{"compound": "bare In₀.₅Ga₀.₅As(110) slab", "system": "recoil ejection of Ga from the surface, PKA: Ga, 3 Ga-As bonds to the surface, depth 0.84 Å below the highest atom, recoil energy 7.027 eV at polar angle 25° from the outward normal, random unblocked azimuth, 1.46 nm² cell, 0 K, single MD trajectory", "method": "r²SCAN molecular dynamics", "maximum restoring force on the Ga atom [eV/Å]": 2.50, "vertical distance risen by Ga at the point of strongest force [Å]": 1.01, "ejection angle from the surface normal as the Ga clears the surface [°]": 46, "surface-parallel component of the Ga kinetic energy at escape [eV]": 0.79, "substrate kinetic energy as the gallium atom escapes from the surface [eV]": 0.24, "largest displacement of any substrate atom when the gallium atom breaks free of the surface [Å]": 0.73}